Calculated properties

HSE run on rutile tin dioxide (space group P42/mnm), substitutional Pt on the Sn site, charge +1, spin 1/2, about D2h symmetry, nucleus: Sn with 6 O at 2.06 to 2.11 Å, 3.73 Å from the atom with the most spin, mean of 4 alike (remark: the isotropic part lacks core polarization) finished: a_iso(¹¹⁹Sn) = 7.52 MHz, axial component b of the tin-119 hyperfine tensor (A∥ = A_iso + 2b) = -0.25 MHz